compound  system  method  remark  vacuum level offset between the modified and unmodified surfaces (modified minus unmodified), referenced to the bulk-like region of the slab [eV]
restructured amorphous SiO$_{2}$ surface bearing free OH groups following uptake of 2.8 HCl per nm²  1.45 nm² cell  rev-vdW-DF2//r²SCAN+rVV10  a rebuilt layer, which a real surface needn't reach; one patch of a glass that a learned potential made  0.31